| formula | symmetry | functional | remark | Cd2Cl3Br–Zn2Cl3Br mixing energy (P3m1 endmembers as reference) [meV per atom] |
|---|---|---|---|---|
| ordered Zn0.25Cd0.75Cl1.5Br0.5 | P3m1, trigonal | PET-MAD-S 1.6+D3(BJ) (machine-learned potential) | doubtful: the cell and its end members may not have kept one structure | 11.41 |
| ZnCdCl3Br | P3m1 | PBEsol+D3(BJ) | doubtful: it includes the strain energy of another functional's geometry | 19 |